formula  space group  system  method  remark  result
NbHfTe4  #187  -  PET-OMat-S (machine-learned potential)  doubtful: it includes the strain energy of another functional's geometry  formation enthalpy -0.5 eV per atom
Sn2PtTe6  P-3m1  -  PBE+D3(BJ)  doubtful  DOS near EF (about ±0.2 eV) 0.498 states/eV per atom
HgGeSe2  #31  (001) in-plane biaxial strain of +2.4%, no out-of-plane cell relaxation  DFT (PBE)  doubtful: it relaxed to a cell whose proportions differ from the given one's by over 8%  E(ε) − E(0) 2.974 meV atom⁻¹; mean in-plane stress σ∥ (positive = tensile) 0.836 GPa
LaYSc2O6  #8  uniaxial strain ∥ [100]: +2.25%, transverse dimensions constant  DFT-LDA  -  calculated band-gap energy 3.2 eV